Computed values

## tetragonal MoSi₂ (I4/mmm, #139), Si-on-Mo antisite
RPBE + defect scattering theory results
remark: not checked against measurements; only the initial slope, as a whole at.% may add far less; may not be converged with the cell's size
isotropic average of the dilute-limit defect resistivity per at.%: 276 μΩ cm per at.%